Simulation summary

formula & space group & method & magnetization M [μB per atom] & measured \\
\hline
RbFeF$_3$ & C2/m, monoclinic & r²SCAN+rVV10 & 0.4 & RbFeF3 (phase not stated): saturation moment per atom = 0.103 μB (1.46 K, weak spontaneous moment) \\